Computed values

- Ir1 Ni1 W2 [Pmm2, no. 25], -3% uniaxial strain along [100]: r2SCAN+SOC DOS within ~0.2 eV of E_F 0.628 states/eV per atom, average v_F 4.175 10⁵ m/s, energy relative to the unstrained structure 21.20 meV per atom, uniaxial stress (+ tensile, − compressive) -16.67 GPa
- PtNO2F6 [Cmmm], at 1 GPa: rVV10 DOS within ~0.2 eV of E_F 0.657 states/eV per atom, spin polarisation near the Fermi level -76.61 %, largest local spin magnetic moment μ_spin 0.403 μ_B
- Co3 Ge1 [Pm-3m, no. 221]: PBEsol+SOC DOS within ~0.2 eV of E_F 1.667 states/eV per atom, largest local spin magnetic moment μ_spin 1.068 μ_B, highest atom-resolved orbital moment m_L in absolute value 0.081 μ_B
- Ge2 Ir1 [P6/mmm, no. 191]: PBEsol DOS within ~0.2 eV of E_F 0.826 states/eV per atom, energy per atom referenced to the Fm-3m structure 759.9 meV per atom
- WCdInF6 [P312]: vdW-DF-cx (remark: doubtful: a missing or small moment may come from starting with too little spin, or none) DOS within ~0.2 eV of E_F 1.346 states/eV per atom
- Ru1 Ti1 [Pnma, no. 62]: r2SCAN+rVV10 DOS within ~0.2 eV of E_F 0.666 states/eV per atom
- YRh3Al2 [P6/mmm]: HSE06 DOS within ~0.2 eV of E_F 0.397 states/eV per atom, arithmetic mean of the Voigt and Reuss shear moduli 84.72 GPa, VRH Young's modulus 215.4 GPa, C11 264.7 GPa, C12 75.88 GPa, C13 113.4 GPa
- Al4 Ir5 Ta1 [P4/mmm, no. 123]: HSE06 DOS within ~0.2 eV of E_F 0.167 states/eV per atom
- B3 Mo1 [R-3m, no. 166], +1.6% biaxial strain in the (0001) plane: HSE12s DOS within ~0.2 eV of E_F 0.098 states/eV per atom, energy relative to the unstrained structure 8.996 meV per atom, ⟨σ_∥⟩ (tension positive) 9.905 GPa
- Ni1 Ta1 [P4/nmm, no. 129], +0.75% biaxial strain in the (001) plane: r²SCAN DOS within ~0.2 eV of E_F 0.516 states/eV per atom, average v_F 4.627 10⁵ m/s, energy relative to the unstrained structure 1.521 meV per atom, ⟨σ_∥⟩ (tension positive) 2.296 GPa
- Ga2 Pd1 Rh1 Ti2 [P-6m2, no. 187]: HSE06 DOS within ~0.2 eV of E_F 0.351 states/eV per atom
- C1 Fe2 [I4/mcm, no. 140], on the lattice of Fe2B: r2SCAN+rVV10 DOS within ~0.2 eV of E_F 0.545 states/eV per atom, spin polarisation near the Fermi level -32.22 %, largest local spin magnetic moment μ_spin 2.644 μ_B
- AgPdO2 [Pmmm], on the lattice of AgCuO2: OFR2 DOS within ~0.2 eV of E_F 0.401 states/eV per atom, average v_F 3.299 10⁵ m/s
- Ag2 Au1 Mg4 [R-3m, no. 166]: HSE06 DOS within ~0.2 eV of E_F 0.242 states/eV per atom
- W2Ni [I4/mcm]: PBEsol DOS within ~0.2 eV of E_F 1.006 states/eV per atom, arithmetic mean of the Voigt and Reuss shear moduli 138.7 GPa, VRH Young's modulus 362.4 GPa, C11 471.3 GPa, C12 253.0 GPa, C13 219.2 GPa
- Cu2GeS3 [Imm2]: r2SCAN+SOC DOS within ~0.2 eV of E_F 0.063 states/eV per atom